Computed values

Q: What does optB88-vdW//r2SCAN+rVV10 give for an inhibitor layer of butanethiol (bound by BuSH → C4H9S* + ½ H2) on bare Co(0001) (1.47 nm² cell) (remark: r2SCAN+rVV10 missed its lab check on layers' densities and losses)?
A: The θ_sat, until sites run out or further molecules gain over 1.5 eV less than the first is 6.1 molecules per nm².

Task: estimate the RPBE//r2SCAN+rVV10 result for the removal of one surface atom as H2O(g) on initially bare α-Al2O3(0001), after adsorbing 10.2 HBr per nm² (1.37 nm² cell) (remark: not checked against measurements; a rebuilt layer, which a real surface needn't reach; an upper bound).
Answer: lowest removal energy found among the sites, with any ligands supplied by the surface 0.42 eV

Q: What does RPBE//r2SCAN+rVV10 give for the reaction P(SiH3)3(g) + Cl* → P(SiH3)2* + SiH3Cl(g) (exchange with a surface group; the two bonds swap partners) at a surface Si atom on Cl-terminated Si(111) (1.15 nm² cell) (remark: not checked against measurements)?
A: The reactant E_ad (negative for exothermic adsorption) is 0.16 eV, the reaction energy after byproduct desorption, relative to the separated reactants is 1.26 eV, the reaction energy from isolated reactants to adsorbed products (before desorption) is 1.43 eV and the E_des of the gas-phase product is -0.16 eV.

Task: estimate the HSE06 ΔSCF on r2SCAN+rVV10 geometries result for a surface O atom (bonded to 2 H and Al; donating an H bond to Cl, donating an H bond to O; 0.1 Å above the adsorbate-free surface's top heavy atom) beside reacted HCl (split into Cl (with no bond to the surface) and H (on O)) on AlN(10-10), with one OH on each top Al and one H on each top N (coverage 1.08 per nm²) (remark: its lab check passed, but had no case like this; the surface is metastable, as it has a lower form; other products may be lower).
Answer: O 1s core ionization energy (relative to the vacuum level of the surface with no adsorbate, calibrated using one experimental peak) 538.37 eV

Task: estimate the RPBE ΔSCF on r2SCAN+rVV10 geometries result for a C atom (bonded to 2 C, and to Ti of the surface; one of 2 alike) of intact adsorbed 3-hexyne on bare TiN (100) substrate (coverage 0.86 per nm²) (remark: not checked against measurements; a bond of the surface opens).
Answer: core-level C 1s binding-energy shift (relative to C bonded to 2 C in gaseous hexyne, after adding the adsorbate-free surface's work function) -3.94 eV

Q: What does DFT-HSE06 give for a-In-Ga-Zn-O (In:Ga:Zn = 2:3:1) containing an H_i defect (remark: a learned potential made the glass; not checked against measurements; the RPA puts such levels lower in energy)?
A: The σ[ε(+1/-1)] across samples (lowest-energy site for each q, only the hydride for q = -1) is 0.09 eV.

Task: estimate the PBE0-D3(BJ)//ωB97X-D3(BJ) result for the gas-phase ion-pair formation e⁻ + GeMe3Br → GeMe2Br⁺ + CH3⁻ + e⁻ (remark: not checked against measurements).
Answer: thermochemical threshold E_th(0 K) 10.22 eV

Q: What does HSE06 on r2SCAN geometries give for a Ga atom (bonded to 5 O; 3.77 Å from the defect) at interstitial H (charge -1; as H on metal; nearest metals Ga at 1.5 Å, Ga at 2.0 Å, Ga at 3.2 Å, Zn at 3.3 Å and Ga at 3.6 Å) in amorphous Ga-Zn-O with Ga:Zn = 5:1 (remark: such values missed their lab check; a learned potential made the glass; usually not the lowest form at this charge; includes a lasting rearrangement of the glass; the sign means little, as η is near 1)?
A: The C_Q(⁷¹Ga) is 12.6 MHz.